Calculated properties

| Crystal | Symmetry | Case | Theory | Remark | Electron effective mass [m_e] |
|---|---|---|---|---|---|
| In5P4As | Imm2 | - | RPBE | - | 0.04 |
| cesium strontium chloride | Cmcm | - | mBJ | - | 0.94 |
| Ga₂InO₆Sc | Cm | - | DFT-PBEsol | - | 0.29 |
| Bi3Sb3Se5S4 | - | sheet | DFT-PBE | - | 0.14 |
| Mo2S3Se | P2/m | - | DFT (LDA) | doubtful | 0.69 |
| AgBiBr₅Cs₂I | I4mm | - | DFT-PBEsol | - | 0.26 |
| LiNaSe | F4̄3m | - | DFT-PBEsol | - | 0.25 |
| monoclinic disodium carbonate | - | - | DFT-PBE | - | 0.62 |
| BaSrZr2O6 | Amm2 | - | rev-vdW-DF2 | - | 0.56 |
| GaInS₂ | P3̄m1 | nanosheet, 2-layer stack | PBE+D3 | - | 0.21 |
| Ge₂Hf₃O₁₆Si₂Sn | Pmm2 | - | DFT-PBEsol | - | 0.40 |
| ClMg₂P | P6̄m2 | - | DFT-PBEsol | - | 0.28 |
| CdMgO₆Zn₄ | Cm | - | DFT-PBEsol | - | 0.15 |
| Al₂GaLi₃O₆ | C2/m | - | DFT-PBEsol | - | 0.53 |
| AlInSe₂ | - | nanosheet | DFT-PBEsol | doubtful | 0.21 |
| Na2CuW2O8 | P-1 | - | DFT-PBE | doubtful | 1.33 |
| ClF₃Sr₂ | R3m | - | GLLB-SC | - | 0.54 |
| NaNbSSe | P6̄m2 | - | DFT-PBE | - | 0.51 |
| K₄PdPt | R3̄m | - | r²SCAN+rVV10+SOC | doubtful | 0.41 |
| Cd₅S₂Se₄Zn | R3 | - | DFT-PBEsol | - | 0.08 |
| boron nitride | P6̄m2 | nanosheet, 3-layer stack | DFT (LDA) | - | 0.51 |
| Mg2SnSiN4 | I-4 | - | DFT-PBE | - | 0.25 |
| In₂SeTe | R3m | nanosheet, 1-layer-thick film | r²SCAN+D3(BJ) | - | 0.19 |
| Cl₄Hf₃N₄Zr | Cm | - | PBE+D3(BJ) | - | 0.94 |